Simulation summary

zircon (ZrSiO₄), point defect Coᵢ | r2SCAN with HSE06 band edges (remark: a lower state may be missing; a further charge may be stable) | most positive thermodynamically stable charge state: 3 e
gallium nitride, V_N-O_N associate, μ_tot(q = +2) = 0 μB, μ_tot(q = +1) = 1 μB, q = +2 in a metastable atomic configuration | HISS (remark: the pair isn't bound at some charges; from an extrapolated curve; such barriers missed their lab check, and real ones can be far lower) | classical electron capture barrier at charge +2 from the configuration coordinate diagram: 0.04 eV
3C-silicon carbide, point defect Pt_Si, 3C polytype, charge +1, spin 1/2, about C1 symmetry, nucleus: Pt with 4 C at 2.01 to 2.03 Å, part of the defect and with the most spin | HSE (remark: transition-metal guests' couplings missed their lab check; much of the isotropic part may be the PAW potential's error; the orbital term is left out, and may be large) | platinum-195 hyperfine interaction principal value of least magnitude: 101 MHz | intermediate-magnitude principal value of the ¹⁹⁵Pt hyperfine tensor: -812 MHz | largest-magnitude principal ¹⁹⁵Pt HFCC: -1014 MHz | core-polarization term of ¹⁹⁵Pt A_iso: -339 MHz
clean AlN(101̄0) slab, band of the rock of CH3 bonded to N (the higher in wavenumber of 2 such; 4 modes per cell) at the reacting site after the step Hf(NMe2)4 → Hf(NMe2)3* + NMe2*, cell area 0.9 nm² | r2SCAN+rVV10 (remark: the product may have lower forms) | harmonic vibrational frequency (intensity-weighted average): 1261 cm^-1 | ω_harm (D in place of H): 1158 cm^-1
amorphous Ga₂O₃ (a-Ga₂O₃), O atom (bonded to 3 Ga; 3.75 Å from the defect) at interstitial H (charge -1; as H on metal; nearest metals Ga at 1.6 Å, Ga at 2.3 Å, Ga at 3.0 Å, Ga at 3.1 Å and Ga at 3.2 Å) | r²SCAN (remark: not checked against measurements; a learned potential made the glass; usually not the lowest form at this charge; without the cell's charged background, about 0.2 eV higher per unit of positive charge; with the core hole its sign may differ) | initial-state chemical shift of the O 1s binding energy from its mean in the defect-free film: -0.51 eV | initial-state O 1s core-level binding energy shift relative to the same atom in the defect-free structure: 0.06 eV
amorphous In-Ga-Zn oxide (In:Ga:Zn = 3:2:1), Zn atom (neighbours O at 1.87, 1.89 and 2.01 Å; nearest metal Zn at 3.18 Å; 2.47 Å from the defect) at an O vacancy (charge +2; the missing O was bonded to 1 In, 1 Ga and 2 Zn; nearest metals Ga at 2.3 Å, Zn at 2.3 Å, Zn at 2.5 Å, In at 2.6 Å and Zn at 3.1 Å) | r2SCAN ΔSCF (remark: not checked against measurements; a learned potential made the glass; without the cell's charged background, about 0.2 eV higher per unit of positive charge) | ΔBE(Zn 2p) relative to the Zn mean in the defect-free film: 0.80 eV
Mg at the coincidence boundary between Cu (111) and hexagonal wurtzite AlN (0001̄) terminated by N, 0.72 nm² of interface per solute atom, surface cell ratio 13:9, relative rotation 13.9°, residual AlN strain -2.2% / -2.2% | r²SCAN (remark: this method missed its lab check; an idealized interface, with no sites tried inside the AlN; the cell's two interfaces act on each other across the thin layer; the fracture surfaces are metastable; the conductor would break within itself first) | effect of solute on work of separation, per solute atom, Rice-Wang (positive = cohesion-enhancing, negative = embrittling), Cu-side fracture surface carrying the solute: 0.84 eV | change in work of separation per area for cleavage that leaves the solute on copper: 0.19 J m-2
gas-phase dissociation BMe2(OPh) → BMe2 + OPh | B2GP-PLYP-D3(BJ)//ωB97X-D3(BJ) (remark: not checked against measurements; spin-contaminated) | ΔE_diss(0 K): 5.20 eV
rhombohedral perovskite LAO, V_La-Si_Al associate, charge -2, atom: O with 2 Al at 1.85 to 1.86 Å and 3 La at 2.59 to 2.67 Å, 2.7 Å from the defect | HSE06 ΔSCF on r2SCAN geometries (remark: such values missed their lab check) | O 1s binding energy shift with respect to the pristine bulk: -0.49 eV
gallium arsenide, point defect Os_Ga, charge-state-specific ground-state geometry | HSE (remark: the spin is unsure) | minimum eigenvalue of the elastic dipole tensor P(q = -1), electron chemical potential at the VBM (positive for a defect that expands the host): -4.5 eV | intermediate principal value of the force dipole tensor (elastic dipole, positive for dilation of the crystal) in the -1 charge state, EF at the valence band top: 1.2 eV | largest principal value of the elastic dipole tensor in charge state -1 with the Fermi level at the VBM (positive for lattice expansion): 1.2 eV
α-cristobalite SiO₂(101) slab with single (Q3) silanols at a coverage of 4.9 nm⁻², Cu atom (in CHCuO2; bonded to 2 O and C, and to 2 O of the surface) of the adsorbed product of the step O-Cu(hfac)* + HCOOH → O-Cu(O2CH)* + Hhfac (earlier: Cu(hfac)2 binds at O-H and loses hfac as Hhfac), adsorbate coverage of 0.61 per nm² | r2SCAN ΔSCF on r2SCAN+rVV10 geometries (remark: its lab check passed, but had no case like this; its calibration, in a metal, may not carry over; the product may have lower forms; less sure, as electrons probably drifted into a level that the hole pulls down; about the mean of a spin-split line; less sure for a transition metal in a compound) | Cu 2p3/2 core ionization energy (relative to the vacuum level of the surface with no adsorbate, calibrated using one experimental peak): 940.06 eV
ZrSSe over ZrSe₂ (S, Zr and Se planes from the bottom up) under AbC AcB-to-AbC BaC sliding, stacking order: bottom → top, anions: uppercase, in-plane lattices: strained to match | LDA (remark: not checked against measurements; rough, as the gap is nearly or fully closed; the LDA lacks long-range dispersion) | E_bind in the AbC BaC configuration: 11.36 meV/Å²
H₂F₃⁻-induced splitting of the Si–N bond of the water-solvated silicon nitride cluster Si(NHSiH₃)(NH₂)₂-NH₂, 3 additional explicit water molecules, 1 M etchant, associative pathway, not the lowest path found | r2SCAN-D4/SMD//B3LYP-D4 (remark: this method missed its lab check; ωB97M-V's Si-N barriers are far below those from measured etch rates) | Gibbs free energy barrier at 25 °C (largest rise from the reactants or any preceding minimum): 27.3 kJ/mol
non-crystalline Hf₂Si₂O₅N₂, reaction Hf-N + HCl → Hf-Cl + H-N of one molecule with one Hf-N bond, cleavage of one 2.12 Å bond selected for a low-lying TS, attacked Hf coordinated to 3 O and 2 N, departing N to 1 Si and 2 Hf at 99° and 135° relative to the cleaved bond | r2SCAN on r2SCAN+rVV10 geometries (remark: not checked against measurements; a learned potential made the glass; the search is unsure in glasses with a metal) | reactant complex energy with respect to the isolated molecule and the empty glass: 0.62 eV
Lu₂Ni₂In (space group No. 65), a < b setting | RPBE (remark: not checked against measurements) | areal ballistic conductance for transport normal to the (111) plane: 0.651 ×10¹⁵ S/m² | mean ballistic G/A, averaged over all planes: 0.551 ×10¹⁵ S/m²
a-InGaO (In:Ga = 3:1), In atom (bonded to 6 O at 2.12 to 2.36 Å), pristine, quenched model 5 | r2SCAN with semicore states (remark: such values missed their lab check, which had only other elements; a learned potential made the glass) | indium-115 quadrupolar coupling C_Q: -169 MHz
diamond(111), with one H on each top C atom, etch step (*C)2CH2 → the surface without it + CH2(g) (CH2 leaving; once the site has reacted with 1 H2), 0.88 nm² cell | rev-vdW-DF2//r2SCAN+rVV10 (remark: r2SCAN+rVV10 missed its lab check on desorption; the path was followed in a higher electronic state) | energy required to desorb the volatile reaction product: 0.22 eV
β-Si3N4(0001) with 6.0 F and 6.0 NH per nm², surface F atom (bonded to Si, and to Zr of the adsorbate; level with the adsorbate-free surface's top heavy atom) beside intact adsorbed ZrCl4, coverage 0.67 per nm² | r2SCAN on r2SCAN+rVV10 geometries | atoms-in-molecules (AIM) charge on F in the ground state: -0.88 e | q_Bader(F) with the core hole (hole charge included): -0.08 e
Ir(111), with a quarter layer of O in fcc hollows (2×2), C atom (bonded to 3 H and Al) of intact adsorbed AlMeCl2, coverage 0.98 per nm² | RPBE ΔSCF on r2SCAN+rVV10 geometries (remark: its lab check passed, but had no case like this; at best metastable, as a reacted form is lower) | C 1s BE (vs. EF, one-point calibration to experiment): 282.94 eV
hydroxylated monoclinic HfO2(-111), with 2.3 terminal OH and 2.3 bridging OH per nm², surface Hf atom (bonded to 5 O, and to S of the adsorbate; 1.6 Å below the adsorbate-free surface's top heavy atom) beside adsorbed atomic S, coverage 0.76 per nm² | HSE06 ΔSCF on r2SCAN+rVV10 geometries (remark: its lab check passed, but had no case like this; a bond of the surface opens; less sure for a transition metal in a compound) | Hf 4f7/2 BE shift from the substrate signal: 0.02 eV
a-InGaO (In:Ga = 1:1), Ga atom (bonded to 5 O; 3.83 Å from the defect) at an O vacancy (charge 0; the missing O was bonded to 2 In and 2 Ga; nearest metals In at 2.0 Å, Ga at 2.0 Å, Ga at 2.4 Å, In at 2.9 Å and In at 3.4 Å) | HSE06 on r2SCAN geometries (remark: such values missed their lab check; a learned potential made the glass) | ⁷¹Ga C_Q: 11.2 MHz
reaction Hf(N(CH3)2)3Cp(g) + (CH3)3CNH2(g) → HfN(s) + CpH(g) + CH3C(CH2)CH3(g) + 5/2 HN(CH3)2(g) + 1/2 CH3NCH2(g) | RPBE//rev-vdW-DF2 (remark: this method missed its lab check, putting depositions too far uphill) | electronic contribution to the reaction energy: 0.48 eV | ΔrG at 200 °C, pi = 1 bar for every gas: -1.93 eV | ΔrG at 300 °C, pi = 1 bar for every gas: -2.39 eV | ΔrG at 400 °C, pi = 1 bar for every gas: -2.84 eV
clean TiN(100), ordered monolayer of the alcohol C8H18O (R-OH → RO* + ½ H2, R = octyl), Γ = 4.48 molecules nm⁻², 2/cell | optB88-vdW on rev-vdW-DF2 geometries (remark: not checked against measurements; noisy by about 0.05 eV) | work function of the bare surface: 3.18 eV
a-InGaZnO₄ (cooling rate 3 K/ps), O atom (bonded to 1 In, 1 Ga and 1 Zn; 2.79 Å from the defect) at an O vacancy with one H 4.4 Å away (charge +1; as H on metal; the missing O was bonded to 2 Ga and 1 Zn; the metals nearest to the vacant site are Ga at 1.8 Å, Ga at 2.0 Å, Zn at 2.7 Å, Zn at 2.9 Å and Zn at 3.2 Å) | r²SCAN (remark: such values missed their lab check; a learned potential made the glass) | ¹⁷O quadrupole coupling C_Q (eQV_zz/h): -4.68 MHz | quadrupole asymmetry parameter η: 0.68